Computed values

When PbSnMg4O8 (space group F-43m, no. 216) is calculated with DFT (LDA), the ΔH_f is -2.29 eV atom⁻¹.
We ran SevenNet-0 (machine-learned potential) on NbTi2C3 (space group Immm, no. 71) and found that its ΔH_f is -0.82 eV atom⁻¹.
We ran DFT-PBE on Sc2Ge2Sb2Te3Se5 (space group Pm) (remark: doubtful: it includes the strain energy of another functional's geometry) and found that its ΔH_f is -0.64 eV atom⁻¹.
We ran r2SCAN+rVV10 on RuTiSr2O6 (space group P4/mmm, no. 123) (remark: doubtful: it includes the strain energy of another functional's geometry) and found that its ΔH_f is -2.85 eV atom⁻¹.
We ran SevenNet-l3i5 (machine-learned potential) on AlB2-type zirconium diboride (space group P6/mmm, no. 191) and found that its ΔH_f is -1.00 eV atom⁻¹. Experimentally, ZrB2 (P6/mmm) has a formation enthalpy of -322.6 kJ/mol, or -1.115 eV/atom (single crystal, 298.15 K, recommended value).
When MoWGe2Si2 (space group Cmmm, no. 65) is calculated with PET-OMAD-S (machine-learned potential), the ΔH_f is -0.30 eV atom⁻¹.
We ran DFT-PBEsol on PtBi2 (platinum dibismuthide) (space group I4/mmm, no. 139) and found that its ΔH_f is -0.11 eV atom⁻¹.
When Sc2Ge2Se3S2 (space group P-3m1, no. 164) is calculated with SCAN (remark: doubtful: it includes the strain energy of another functional's geometry), the ΔH_f is -1.14 eV atom⁻¹.
We ran PET-OMat-S (machine-learned potential) on Sc2NiAl3 (space group P-3m1) and found that its ΔH_f is -0.37 eV atom⁻¹.
We ran SCAN on SnZn2SiN4 (space group Pc, no. 7) (remark: doubtful: it includes the strain energy of another functional's geometry) and found that its ΔH_f is -0.48 eV atom⁻¹.
We ran DFT-PBEsol on SnZrHf2O8 (space group I-42m, no. 121) (remark: doubtful: it includes the strain energy of another functional's geometry) and found that its ΔH_f is -3.06 eV atom⁻¹.
When ZrRbCsF6 (space group P-3m1, no. 164) is calculated with vdW-DF, the ΔH_f is -3.73 eV atom⁻¹.